First-principles data

## tetragonal Ta8Ag(100) slab (I4/mmm), 9.6 Å thick
hybrid DFT (HSE06) results
remark: doubtful: it includes the strain energy of another functional's geometry
specific surface energy: 3.27 J/m²

## La3Cu2Zn (P4/mmm), (110) surface, 7.7 Å film
DFT (PBEsol) results
specific surface energy: 0.92 J/m²

## AgCu2Al (Pmmn), (100) surface, 4.3 Å film
r2SCAN+rVV10 results
specific surface energy: 1.43 J/m²

## tetragonal Ta5Fe(101) slab (P4/mmm), 9.1 Å thick
EAM (force field) results
specific surface energy: 2.59 J/m²

## rhombohedral LaOH(11-20) slab (R-3m), 8.0 Å thick
DFT (PBEsol) results
specific surface energy: 0.86 J/m²

## Rb2NaMnO4 (P21/m), (010) surface, 8.9 Å film
DFT (r2SCAN) results
specific surface energy: 0.45 J/m²

## rhombohedral FeCo2Ni2(10-11) slab (R-3m), 8.5 Å thick
SevenNet-l3i5 (machine-learned potential) results
specific surface energy: 2.30 J/m²

## Zr3Co2PtAl3 (P-62m), (10-10) surface, 6.0 Å film
hybrid DFT (HSE06) results
remark: doubtful: it includes the strain energy of another functional's geometry
specific surface energy: 2.24 J/m²

## hexagonal CsCoF3(11-20) slab (P63/mmc), 9.3 Å thick
SevenNet-0 (machine-learned potential) results
specific surface energy: 0.22 J/m²

## orthorhombic CsIO3(110) slab (Pmn21), 15.0 Å thick
DFT-LDA results
remark: doubtful: it includes the strain energy of another functional's geometry
specific surface energy: 0.34 J/m²

## monoclinic NaCdSbS3(001) slab (C2/c), 16.5 Å thick
LAK results
remark: doubtful: it includes the strain energy of another functional's geometry
specific surface energy: 0.14 J/m²

## monoclinic Hf4Zr2CN5(010) slab (C2/m), 4.8 Å thick
hybrid DFT (HSE06) results
remark: doubtful: it includes the strain energy of another functional's geometry
specific surface energy: 3.12 J/m²

## trigonal LaYZn2In2(11-20) slab (P-3m1), 7.0 Å thick
DFT (PBEsol) results
specific surface energy: 1.23 J/m²

## Nb6Ni7 (R-3m), (10-11) surface, 12.4 Å film
vdW-DF2 results
remark: doubtful: it includes the strain energy of another functional's geometry
specific surface energy: 1.99 J/m²

## orthorhombic MgZrN2(001) slab (Pnma), 11.1 Å thick
HISS results
remark: doubtful: it includes the strain energy of another functional's geometry
specific surface energy: 1.62 J/m²

## cubic CaYAgAl(110) slab (F-43m), 10.2 Å thick
hybrid DFT (HSE06) results
remark: doubtful: it includes the strain energy of another functional's geometry
specific surface energy: 0.90 J/m²